{"compound": "HfO2", "space_group": "Pca21", "system": "Ti on Hf's site next to a vacancy of O, charge +1, spin 1/2, on the O site with 4 Hf at a mean 2.18 Å, about C1 symmetry, nucleus: O with 1 Ti at 1.91 Å and 2 Hf at 2.12 to 2.13 Å, 1.91 Å from the atom with the most spin", "method": "PBEsol on HSE06 geometries", "remark": "the electron may be partly the host's own", "isotropic ¹⁷O hyperfine coupling a [MHz]": 3.16, "axial ¹⁷O hyperfine coupling b (A∥ = a + 2b) [MHz]": -0.78, "quadrupole coupling eQVzz/h of ¹⁷O [MHz]": 1.38, "net spin on the atom (in its Voronoi cell) [electrons]": -0.002}